Simulation summary

Q: What does DFT-LDA give for Mo1 Ta5(110) in #123?
A: The surface energy is 2.78 J/m².

Q: What does r2SCAN meta-GGA give for the (100) surface of BaTbAgS3 in C2/m (remark: 4f levels left out)?
A: The ionization energy is 4.80 eV.

Q: What does r2SCAN meta-GGA give for As1 Nd5 S4 in #139?
A: The formation energy is -2.21 eV per atom.

Task: estimate the r2SCAN meta-GGA result for the (111) surface of PuTl7 in Fm-3m (remark: on the PuTl3 side of (111), C next to Pu, H to Pu and Tl).
Answer: barrier to splitting adsorbed CH4 in r2SCAN 1.55 eV, barrier to splitting gaseous CH4 in r2SCAN 1.317 eV, energy of CH4's fragments side by side in r2SCAN 0.93 eV and transition-state energy for splitting CH4 in r2SCAN 1.32 eV

Task: estimate the DFT (PBEsol) result for Ge2 Rh2 Y1 in #139.
Answer: surface energy of the lowest termination of the easiest face 1.33 J/m²

Q: What does r2SCAN+rVV10 give for As2 Hg1 Sn1 in #115?
A: The elongation of the equilibrium shape is 1, the flatness of the equilibrium shape is 1.59, the share of the equilibrium shape on its main form of face is 42 %, the mean surface energy of the equilibrium shape is 0.45 J/m², the formation energy of a 5 nm particle is 0.094 eV per atom and the sphericity of the equilibrium shape is 0.87.

Q: What does r2SCAN+rVV10 give for Y2Zr2O7 pyrochlore(111) (remark: may be polar)?
A: The surface energy is 1.65 J/m².

Task: estimate the r2SCAN meta-GGA result for Hf4 In1 Ru5(10-14) in #166.
Answer: surface energy 2.65 J/m²